Simulation summary

TaTiMo2P4 (Amm2) | BEEF-vdW | mean atomic volume 15.0 Å³/atom
InGeTe2 (#166), -1% uniaxial strain along [1-100] | DFT (PBEsol) | calculated bandgap energy 0.00 eV
Na2CdOTe (#123) | DFT (PBEsol) | calculated bandgap energy 0.00 eV
SnPbGe3Si3 (#6), +0.8% biaxial strain in the (001) plane | SevenNet-0 (machine-learned potential) (remark: without LO-TO splitting) | highest Γ-point phonon frequency 336 cm⁻¹
ordered HgSe0.2Te0.8 (#82) | Stillinger-Weber (force field) | lowest Γ-point phonon frequency excluding acoustic modes (imaginary reported as negative) 51.46 cm⁻¹
HfPtAg (#107) | hybrid DFT (HSE06) | mean atomic volume 17.8 Å³/atom
scheelite-type BaMoO4 (#88) | TPSSh | calculated smallest valence-to-conduction band gap at the same k-point 5.106 eV [expt.: optical gap = 4.5 eV (scheelite, powder, ball-milled 5 h at 500 rpm, crystallite size 24 nm, UV-Vis absorption)]
Pb3Zn2STe4 (Cm) | DFT (r2SCAN) | mean atomic volume 35.4 Å³/atom
ZrPtO4 (#109) | hybrid DFT (HSE06) (remark: without LO-TO splitting) | highest Γ-point phonon frequency 786 cm⁻¹
purple plague (AuAl2) (Fm-3m) | HSEsol+SOC (remark: without LO-TO splitting) | highest Γ-point phonon frequency 272 cm⁻¹
BaAlGaSe4 (#40) | r2SCAN+D4 | hole effective mass (harmonic mean over directions) 0.732 m₀
ordered AlSe0.5S0.5 (#8) | r2SCAN+rVV10 | calculated smallest valence-to-conduction band gap at the same k-point 2.679 eV
BaSrCu4 (P6/mmm) | PET-OMat-S (machine-learned potential) | enthalpy of formation -0.05 eV per atom
AlB2N3 (P3m1), at 1.5 GPa | vdW-DF2 | calculated smallest valence-to-conduction band gap at the same k-point 4.838 eV
ordered Rb0.25K0.75IBr0.5Cl0.5 (#1) | DFT (PBEsol) | Hill shear modulus 4.34 GPa | VRH Young's modulus 11.55 GPa | highest zone-center phonon frequency of the computed cell 187.5 cm⁻¹ | ΔH_mix relative to Rb2I2BrCl (Cm) and K2I2BrCl (Cm) -0.344 meV atom⁻¹ | Voigt-Reuss-Hill Poisson ratio ν_VRH 0.330 | longitudinal wave velocity of the polycrystalline aggregate 2.270 km s⁻¹
MoReS3Te (P3m1) | r2SCAN+D3(BJ) | lowest Γ-point phonon frequency excluding acoustic modes (imaginary reported as negative) 25.68 cm⁻¹
CuInSiSe4 (I-4) | DD-r2SCANH | calculated bandgap energy 2.27 eV
MnIr3 (#123), +1.5% biaxial strain in the (110) plane | DFT (PBEsol) (remark: not the ground state) | net magnetization 0.00 μB per atom
Rb4AuI3 (#65) | DFT (PBEsol) | elastic-constant Debye temperature TD 104.1 K
SrBeAsH (#156) | MACE-MPA-0 (machine-learned potential) | lowest Γ-point phonon frequency excluding acoustic modes (imaginary reported as negative) 138.1 cm⁻¹
BaTa2F6 (#162) | HISS+SOC | mean atomic volume 15.0 Å³/atom
YZrZn6 (#187) | DFT (PBEsol) (remark: without LO-TO splitting) | highest Γ-point phonon frequency 227 cm⁻¹
Sr2ZnNAs (#11) | DFT (r2SCAN) | electron effective mass m* 0.69 m₀
Sc2SeP (#166) | DFT (r2SCAN) | mean atomic volume 19.6 Å³/atom
Cs2Rb2BeAsP (#160), +2.25% biaxial strain in the (0001) plane, other dimensions held | DFT (r2SCAN) (remark: doubtful) | total (electronic + ionic) dielectric constant 9.0
BaVN3 (#63), at 8 GPa | r2SCAN+SOC | mean atomic volume 14.5 Å³/atom
Ni2Ge (#194), -1% biaxial strain in the (11-20) plane | DFT (PBEsol) (remark: without LO-TO splitting) | highest Γ-point phonon frequency 303 cm⁻¹
AuB (#164) | LAK (remark: doubtful: it includes the strain energy of another functional's geometry) | enthalpy of formation 0.51 eV per atom
Sc2AlN (#194) | MACE-MPA-0 (machine-learned potential) | incompressibility 91 GPa
ordered Hf0.75Ti0.25Sn2 (#89) | r2SCAN+D3(BJ)-ATM | density of states within about 0.4 eV of the Fermi energy 0.489 states/eV per atom
Sc3Ni2Hg (#123) | DFT (PBEsol) | incompressibility 106 GPa
Al4AuCu (#97) | hybrid DFT (HSE06) (remark: without LO-TO splitting) | highest Γ-point phonon frequency 295 cm⁻¹